Si vacancy defect near the (001) Si/Si₄O₅N₂ interface, depth 1.8 Å in Si (interface 2), site coordinated by 4 Si by HSE06 hybrid DFT (remark: one site in one model; one charge is only metastable; includes a wider rearrangement of the stack; this method missed its lab check) → thermodynamic transition level ε(+2/0) relative to the Si valence band maximum -0.15 eV, thermodynamic transition level (+2/0), energy below the conduction band minimum of Si 1.28 eV, +2/0 CTL referenced to the VBM of amorphous Si₄O₅N₂ 2.05 eV, Ec − E(+2/0), amorphous Si₄O₅N₂ 3.95 eV